DFT results

| formula | symmetry | system | functional | remark | result |
|---|---|---|---|---|---|
| Se3 Te1 Ti1 Zr1 | - | sheet | PBEsol | - | a 3.615 Å; b-axis length 6.352 Å; mean distance to the closest neighbouring atom 2.605 Å; thickness excluding van der Waals radii 3.469 Å |
| Bi5 Sb1 Te6 | #156 | - | optB86b-vdW | doubtful: it includes the strain energy of another functional's geometry | E$_{f}$ -0.17 eV atom⁻¹ |